Simulation summary

Compound; Space group; System; Method; Result
LaYPd4Al2; P-6m2; Ga on the Al site, 1 in 8; r²SCAN; "lattice constant a 4.392 Å; lattice constant c 9.441 Å; mean distance from the doped site to its 6 nearest neighbours 2.637 Å; change in volume per atom -0.091 %"
ZrTi2N4; Cmcm; -; PET-OMat-S (machine-learned potential); formation energy -1.54 eV/atom
Pd3AsSe; C2/m; (100) surface, 15.3 Å film; PET-OMAD-S (machine-learned potential); surface energy 0.54 J/m2
HfNbTi2C4; Cm; -; PBEsol; elastic Debye temperature 746.7 K
Nb5Se4; I4/m; Ca on the Nb site (12-fold site), 1 in 15; r2SCAN+rVV10; density of states within about 0.4 eV of the Fermi level 0.512 states/eV per atom
ScPt6Zn; P4/mmm; Mg on the Zn site, 1 in 4; r²SCAN; "lattice constant a 3.945 Å; lattice constant c 7.859 Å; mean distance from the doped site to its 12 nearest neighbours 2.779 Å; change in volume per atom 0.304 %"
BaSr2Al2SnO9; P-3m1; -; PBEsol; formation energy -2.57 eV/atom
SrAuBiSe3; P21/m; (110) surface plane, 10.8 Å film; LDA; electron affinity 4.12 eV